DFT results

silanol-terminated SiO₂(101) in the α-cristobalite structure, α_OH = 4.9 OH/nm² (single silanols only), reaction O-Sn(NMe2)3* + OH → O-Sn(NMe2)2(NMeCH2)* + H2O (hydrogen abstraction by a radical; following O-H* + Sn(NMe2)4 → O-Sn(NMe2)3* + HNMe2; the grafted Sn is bonded to one O of the surface), 1.63 nm² cell by transition-state theory on r²SCAN+rVV10 (remark: not checked against measurements; depends on whether the radical takes a hydrogen bond; the products lie above the transition state; the surface has already gained unpaired spins) => log₁₀ of the first-order rate constant for reaction from the adsorbed state, in s⁻¹, at 100 °C 4.2, log₁₀ of the first-order rate constant for reaction from the adsorbed state, in s⁻¹, at 200 °C 5.9, log₁₀ of the first-order rate constant for reaction from the adsorbed state, in s⁻¹, at 300 °C 7.0, log₁₀ of the first-order rate constant for reaction from the adsorbed state, in s⁻¹, at 400 °C 7.8
Si–N bond-breaking reaction between H₃PO₄ and Si(OH)₃-NHSiF₃ (silicon nitride in the cluster approximation) under aqueous conditions, 3 further explicit waters, etchant at 1 mol/L, an alternative to the lowest path found, associative path by ωB97M-V/C-PCM//B3LYP-D4 (remark: this method missed its lab check; ωB97M-V's Si-N barriers are far below those from measured etch rates) => activation free energy at 25 °C (largest rise from the reactants or any earlier minimum) 73.7 kJ mol⁻¹
hydroxylated monoclinic HfO₂(001) with a bridging OH coverage of 7.6 per nm², in which 3.8 OH per nm² have been replaced by Cl, 1.05 nm² cell by r²SCAN+rVV10 => ΔE_vac vs. the unmodified surface (referenced to the potential deep in the slab) 0.85 eV
neutral aqueous hydrolysis of Si(SiH₃)₂(OH)-H (a molecular model of silicon) at the Si–H bond, 3 further explicit waters, in pure water, associative path by PBE0-D3(BJ)/SMD//B3LYP-D4 (remark: this method missed its lab check) => relative Gibbs energy of the pre-reactive complex (25 °C, separated reactants as zero) 7.9 kJ mol⁻¹, ΔG of the adduct intermediate with respect to the separate reactants at 25 °C 89.5 kJ mol⁻¹, ΔG_TS2 (Si-H breaking + H transfer, T = 25 °C, relative to the free reactants) 89.2 kJ mol⁻¹, ΔG_PC relative to isolated reactants (T = 25 °C) -52.5 kJ mol⁻¹
Al₂O₃, Al PKA, corundum structure, bonded to 6 O, 190-atom cell at 0 K, kicked along [0.57 0.43 -1 -0.31], 3° from pointing at a bonded neighbour, on a line that passes 0.1 Å from the O atom 1.9 Å ahead by r²SCAN molecular dynamics => maximum PKA displacement at a recoil energy of 39.1 eV 1.16 Å, maximum PKA displacement at a recoil energy of 42.8 eV 1.20 Å
thermal ALD of Mo on Mo(110) from MoO2(acac)2, then HCOOH, doses: 10 Pa for 2 s then 100 Pa for 10 s, with 5 s purges, acac: acetylacetonate by a mean-field microkinetic model on RPBE//rev-vdW-DF2 (worse than guessing on published processes) (remark: this model missed its lab check; the model has no sink for the precursor's carbon, so any that stays limits growth; saturation is unsure, as dense layers rebuild the surface; no growth of Mo; that may be false, as this functional puts deposition too far uphill) => net Mo growth per cycle at 400 °C 0.00 atoms/nm²
a-Si₃N₄ surface bearing 4.3 NH₂ groups and 4.3 NH groups per nm², reaction [C6H5S]* + MoO2Cl2 → Cl* + [C6H5S]MoO2Cl at a full inhibitor layer of benzenethiol (bound by PhSH + NH2* → C6H5S* + NH3; 3.4 per nm²), less one molecule per cell,, 1.16 nm² cell by HSE06-D3(BJ)//r²SCAN+rVV10 (remark: not checked against measurements; its edge-sharing tetrahedra may be unusually reactive; one patch of a glass that a learned potential made; the slab has a lower form) => apparent barrier (transition state vs. separated reactants) 1.02 eV, barrier height measured from the adsorbed state 2.26 eV, final-state energy with products adsorbed, relative to reactants at infinite separation -0.84 eV, reaction energy from the separated reactants to the separated products 0.25 eV
GaP, gallium-site copper (Cu_Ga), in its lowest form at each charge by HSE (remark: not checked against measurements) => relaxation volume ΔV_rel of the 0 charge state -4.5 Å3, minimum dE_f/dε over defect orientations for biaxial tensile strain in the (001) plane, charge state 0 -5 meV/%, biaxial strain coefficient of the defect formation energy ((001) plane, tensile positive), highest value over all orientations, charge state 0 44 meV/%, minimum ∂E_form/∂ε over orientations, uniaxial tension along [110] with lateral relaxation, charge state 0 -37 meV/%, strain derivative of the defect formation energy for uniaxial stress along [110] (tensile strain positive), charge state 0, maximum over defect orientations 32 meV/%
H₂O₂ adsorbate on a clean MgO(100) substrate, coverage 0.71 per nm², intact by r²SCAN+rVV10 => electronic adsorption energy ΔE_ads, exothermic negative -1.07 eV
the gas-phase dissociative ionization e⁻ + NbO(NH2) → Nb(NH2) + O⁺ + 2 e⁻ by r²SCAN-D4//ωB97X-D3(BJ) (remark: not checked against measurements) => thermodynamic threshold (T = 0 K) 21.01 eV
Si(110) terminated with 1 ML H (one per top Si atom) and loaded with 4.8 HCl/nm², reaction HCl(g) → HCl(surface, split or whole), 1.25 nm² cell by RPBE//r²SCAN+rVV10 (remark: r2SCAN+rVV10 missed its lab check on metals; a rebuilt layer, which a real surface needn't reach) => cumulative average reaction energy up to this coverage, starting from zero -0.31 eV, mean energy of reaction for raising the coverage from 3.2 per nm² to this value -0.52 eV
pristine ruthenium (0001) substrate, surface Ru atom (bonded to 9 Ru, and to Ga of the adsorbate; level with the adsorbate-free surface's top heavy atom; one of 3 alike) beside reacted GaMe3 (split into CH3Ga (on Ru) and 2 × CH3 (on Ru)), coverage 0.99 per nm² by r²SCAN on r²SCAN+rVV10 geometries (remark: other products may be lower) => Bader atomic charge q(Ru) in the electronic ground state -0.17 e, net Bader charge of the core-ionized ruthenium atom, core-hole charge included -0.44 e, max–min spread in initial-state Ru 3d5/2 chemical shifts among like atoms 0.07 eV